{"compound": "β-Si3N4 (0001) with surface densities of 6.0 nm⁻² for NH2 and 6.0 nm⁻² for NH", "system": "surface N atom (bonded to 2 H and Si, and to Ta of the adsorbate; donating 2 H bonds to N; level with the adsorbate-free surface's top heavy atom) beside intact adsorbed TaF5, at a coverage of 0.67/nm²", "method": "r2SCAN on r2SCAN+rVV10 geometries", "ground-state Bader charge of N [e]": -1.64, "final-state Bader charge of N, including the core-hole charge [e]": -1.46}
{"compound": "SiO2(101) (α-cristobalite, single SiOH: 4.9 nm⁻²)", "system": "N atom (in C6H18N3Zr; bonded to 2 C and Zr; one of 3 alike) of the adsorbed product of the step O-H* + Zr(NMe2)4 → O-Zr(NMe2)3* + HNMe2, at a coverage of 0.61/nm²", "method": "r2SCAN on r2SCAN+rVV10 geometries", "remark": "the product may have lower forms", "ground-state Bader charge of N [e]": -1.30, "final-state Bader charge of N, including the core-hole charge [e]": -1.21, "core-hole-induced increase in the adsorbate's Bader electron count (overestimates CT)": 0.12, "spread of initial-state N 1s binding-energy shifts over like sites (maximum minus minimum) [eV]": 0.24}
{"compound": "clean GaN(10-10) surface", "system": "surface N atom (bonded to H and 3 Ga; level with the adsorbate-free surface's top heavy atom) beside reacted acetic acid (split into C2H3O2 (on Ga) and H (on N)), at a coverage of 1.01/nm²", "method": "r2SCAN on r2SCAN+rVV10 geometries", "remark": "other products may be lower", "ground-state Bader charge of N [e]": -1.50, "final-state Bader charge of N, including the core-hole charge [e]": -1.32}
{"compound": "clean AlN(10-10) surface", "system": "surface N atom (bonded to 3 Al, and to Al of the adsorbate; level with the adsorbate-free surface's top heavy atom) beside intact adsorbed AlMe3, at a coverage of 1.08/nm²", "method": "r2SCAN on r2SCAN+rVV10 geometries", "remark": "at best metastable, as a reacted form is lower", "ground-state Bader charge of N [e]": -2.42, "final-state Bader charge of N, including the core-hole charge [e]": -1.78}